sulvanite Cu3NbS4 by DD-r2SCANH with spin-orbit coupling -> offset of the lowest direct gap above the band gap computed with DD-r²SCANH 0.51 eV